Computed values

Task: estimate the rev-vdW-DF2 result for CF2C(O)CHC(CF2)O on Cu(111).
Answer: shortest adsorbate-to-substrate O–Cu bond distance 1.99 Å, shortest adsorbate-to-substrate C–Cu bond distance 2.04 Å, intra-adsorbate O–C bond length 1.28 Å, longest C-C bond length in the adsorbate 1.51 Å and r_max(C–F), adsorbate-internal bonds 1.38 Å